- Ru substituting for Ir at the Σ3 (112)[1-10] symmetric tilt grain boundary in IrAl with the CsCl structure, 1 solute atom per 0.88 nm²: r2SCAN meta-GGA (remark: not checked against measurements) segregation energy from a substitutional site in bulk IrAl (negative if bound) (most stable site) 0.17 eV
- amorphous phase of Ti36W54N10, structure obtained by quenching the liquid: DFT (PBEsol) (remark: its elements have begun to separate, so it may depend on the cell's size; a learned potential made the glass) shortest distance from N to the nearest N 2.52 Å, shortest distance from N to the nearest Ti 1.91 Å, shortest distance from N to the nearest W 1.99 Å, shortest distance from Ti to the nearest Ti 2.42 Å, shortest distance from Ti to the nearest W 2.39 Å, shortest distance from W to the nearest W 2.40 Å